First-principles data

Within DFT-HSE06, a Si dopant on an O site (Si_O) (next to 1 Ge) in Bi2Ge3O9 (P63/m, #176) (1 in 18) is found to have an a of 7.132 Å, a c-axis length of 10.75 Å, an average distance from the dopant site to its nearest neighbor of 1.848 Å and a relative change in volume per atom of 7.891 %.

A Cl dopant on a S site (Cl_S) (site 3 of 3) in La3TiAlS7 (P63, #173) (1 in 14) was studied in DFT-r2SCAN, where its a equals 10.14 Å, its c-axis length equals 6.252 Å, its average distance from the dopant site to its nearest neighbor equals 2.328 Å and its relative change in volume per atom equals -0.291 %.